1. rhombohedral Mn₃MoO₆ (R3̄): HSEsol maximum local spin moment 4.511 μB, median photon energy of the optical transitions 2.265 eV
2. orthorhombic Sn₂GeSi₅ (Ima2): DFT-r2SCAN V/N 23.9 Å³ per atom
3. hexagonal Ni₂PdCuIn₂ (P6̄m2): PET-OMat-S (machine-learned potential) ΔE_f -0.06 eV atom⁻¹
4. tetragonal PbAgTeF (P4/nmm): SOGGA minimum optical phonon frequency ω_min at the Γ point (imaginary modes negative) 39.96 cm^-1, average high-frequency dielectric constant 12.94, orientationally averaged refractive index in the long-wavelength limit 3.598
5. hexagonal Mn₂Mo (P6₃/mmc): SevenNet-0 (machine-learned potential) ΔE_f -0.12 eV atom⁻¹
6. orthorhombic CaN₆ (Fddd), ε_biax = -3.6% in the (100) plane: HSE06+BSE electron–hole binding energy of the lowest direct excitonic state 1.702 eV, index of refraction at 589 nm (excitons included) 1.875
7. cubic MnFe₂Si (Pm3̄m): PBEsol+DMFT (remark: not the ground state) largest screened d-shell local moment in the paramagnetic phase 3.037 μB, largest equal-time local magnetic moment of any d shell 3.331 μB
8. cubic LaFe₃O₄ (Pm3̄n), constrained to the LaAg₃O₄ lattice: DFT-PBEsol density of states within about 0.4 eV of the Fermi energy 0.834 states/eV per atom, spin polarization near the Fermi level -73.62 %, maximum local spin moment 3.352 μB
9. V3O (I-42m): DFT-r2SCAN ΔE_f -0.69 eV atom⁻¹
10. orthorhombic Au₆Ni₅ (Immm): MACE-MPA-0 (machine-learned potential) V/N 15.3 Å³ per atom
11. cubic elemental iron (Fm3̄m): DFT-PBEsol crystallographic density D_x 9.375 g/cm³, average nearest-neighbour interatomic distance 2.410 angstrom, cell length a 3.408 angstrom, average nearest-neighbor distance at the 12-coordinate Fe site 2.410 angstrom [experiment: a = 3.59 Å (γ, fcc); Fe (Im-3m): density 7870 kg/m³ (at STP)]
12. Hf2Zr2S7Se (P3m1), +2% uniaxial strain along [0001], other dimensions held: r²SCAN+D3(BJ) direction-averaged hole mass m_h (harmonic mean) 0.332 m_e, E(ε) − E(0) 0.798 meV/atom, tension-positive uniaxial stress 0.648 GPa